{"formula": "AgCd", "sg": "Pm-3m", "case": "after r2SCAN structural relaxation", "xc": "LAK", "remark": "the lattice has imaginary phonons at 295 K in one or more functionals", "product ρλ of resistivity and mean free path (constant mean free path) [×10⁻¹⁶ Ω m²]": 9.13}
{"formula": "HfN", "sg": "Fm-3m", "case": "Pt migration by the vacancy mechanism, on Hf's site, paired with a vacancy of Hf", "xc": "DFT (r2SCAN)", "remark": "not checked against measurements", "solute-vacancy binding energy (positive if they attract) [eV]": 0.69}
{"formula": "AuCu3-type ScIn3", "sg": "Pm-3m", "case": "after r2SCAN structural relaxation", "xc": "r²SCAN + Boltzmann transport with a constant relaxation time", "remark": "this method missed its lab check on Hall coefficients for a constant mean free path", "ordinary weak-field Hall coefficient at 295 K (negative if electron-like) [×10⁻¹⁰ m³/C]": -4.00}
{"formula": "IrSi", "sg": "Pnma", "case": "V_IrV_Si", "xc": "RPBE + transition-state theory with r²SCAN vibrations", "remark": "the same calculation in r2SCAN missed its lab check on diffusion in compounds; the perfect crystal would probably distort at 0 K; a lower path may exist; the crystal distorts easily, so it may depend on the cell", "log10 of the defect's own diffusion coefficient in cm²/s at 300 °C (along b)": -13.8}
{"formula": "the aqueous cleavage of the Si-O bond of Si(OH)3-OB(OH)2 (a cluster model of borosilicate glass) by HF with H3O⁺", "case": "3 further explicit waters, etchant at 1 mol/L, its parts already together, associative path", "xc": "ωB97M-V/C-PCM//B3LYP-D4", "remark": "this method missed its lab check", "Gibbs energy barrier at 25 °C (largest rise from the reactants or any minimum reached first) [kJ/mol]": 54.6, "log10 of the Eyring rate per bond in s⁻¹ (25 °C, 1 mol/L of preassociated etchant)": 3.2}
{"formula": "an N dangling bond (backed by three Ga) near the interface of HfO2 on GaN(0001)", "case": "1.3 Å into the GaN from interface 2, the N face, (000-1), of GaN against HfO2", "xc": "hybrid DFT (HSE06)", "remark": "one site in one model; this method missed its lab check", "isotropic N-14 hyperfine coupling of the atom with the most spin (charge state 0) [MHz]": 38.3}
{"formula": "CHCC(O)CCHCHC* on Ir(111)", "xc": "rev-vdW-DF2", "remark": "this method missed its lab check", "formation energy (against CH4(g), H2O(g) and H2(g)) [eV]": 7.68}
{"formula": "Cu (111), bare", "case": "reaction [C6H5S]* + Hf(NMe2)4 → NMe2* + [C6H5S]Hf(NMe2)3 (Hf(NMe2)4 = tetrakis(dimethylamido)hafnium) at a full inhibitor layer of benzenethiol (bound by PhSH → C6H5S* + ½ H2; 5.4 per nm²), 1.48 nm² periodic slab, gas held at 10 Pa", "xc": "transition-state theory on rev-vdW-DF2//r²SCAN+rVV10", "remark": "not checked against measurements; a lower path may exist; an inhibitor lifts off the surface, over an unknown barrier; from a constrained structure, not a true saddle; the final products' energy is unknown; with estimated vibrations", "log10 of the net rate per site in s⁻¹, ignoring competing reactions (150 °C)": -127.8, "log10 of the net rate per site in s⁻¹, ignoring competing reactions (250 °C)": -104.4, "log10 of the net rate per site in s⁻¹, ignoring competing reactions (350 °C)": -88.5}
{"formula": "gaseous AuMe(C2H4)", "case": "name: (ethylene)(methyl)gold", "xc": "B2GP-PLYP-D3(BJ)//ωB97X-D3(BJ)", "remark": "not checked against measurements", "vertical ionization energy [eV]": 8.84, "adiabatic ionization energy [eV]": 8.61, "adiabatic electron affinity [eV]": 0.08, "anion vertical detachment energy [eV]": 1.24}
{"formula": "splitting of an adsorbed NCCN molecule into 2 CN adspecies on Mo(110)", "xc": "harmonic transition-state theory on RPBE//rev-vdW-DF2", "log10 of the forward rate constant in s⁻¹ (200 °C)": 9.1, "log10 of the forward rate constant in s⁻¹ (300 °C)": 9.8, "log10 of the forward rate constant in s⁻¹ (400 °C)": 10.4, "log10 of the backward rate constant in s⁻¹ (300 °C, per site at unit coverages)": -0.1}
{"formula": "a-InGaZnO4 at a low density of 5.24 g/cm³", "case": "In atom (neighbours O at 2.06, 2.10, 2.13, 2.16 and 2.33 Å; nearest metal Zn at 2.98 Å; 4.39 Å from the defect) at an O vacancy holding one H (charge 0; as H on metal; the missing O was bonded to 1 In, 1 Ga and 1 Zn; nearest metals Ga at 1.7 Å, Zn at 1.9 Å, Zn at 2.9 Å, In at 3.1 Å and In at 3.6 Å)", "xc": "LAK on r²SCAN geometries", "remark": "a learned potential made the glass; it may ionize in a larger cell", "net s spin on the atom (in its PAW sphere) [electrons]": 0.010, "net p spin on the atom (in its PAW sphere) [electrons]": 0.002, "net d spin on the atom (in its PAW sphere) [electrons]": 0.000}
{"formula": "the reaction Ru(acac)3* → Ru(CH3C(O)CHC(CH2)O)(acac)2* + H* on Ru(0001) precovered with 5.0 H per nm²", "case": "1.59 nm² cell, acac: acetylacetonate", "xc": "optB88-vdW//rev-vdW-DF2", "remark": "the same calculation in rev-vdW-DF2 missed its lab check on clean surfaces' barriers; the search may have missed a lower arrangement of the layer; any barrier to entering the layer is left out", "energy of the transition state relative to the gas-phase reactant [eV]": -2.67}